DFT results

| compound | symmetry | case | functional | remark | result |
|---|---|---|---|---|---|
| rutile GeO2 | P42/mnm | Ga-on-Ge substitution complexed with a Si-on-Ge substitution, charge +1, spin 1, about Cs symmetry, nucleus: O with 2 Ge at 1.98 to 2.01 Å and 1 Ga at 2.10 Å, with the most spin | HSE06 | - | isotropic ¹⁷O hyperfine coupling a -27.9 MHz; axial ¹⁷O hyperfine coupling b (A∥ = a + 2b) -64.1 MHz; quadrupole coupling eQVzz/h of ¹⁷O -12.0 MHz; field-gradient asymmetry η 0.36; net spin on the atom (in its Voronoi cell) 0.846 electrons; net s spin on the atom (in its PAW sphere) 0.013 electrons |
| a single Na adatom on bare monoclinic ZrO2(-111) | - | - | r²SCAN+rVV10 | this method missed its lab check on metal adatoms | adsorption energy from the free atom (negative if bound) -1.035 eV |